Simulation summary

- Mg2ZnO3 in Immm: WC V/N 9.5 Å^3/atom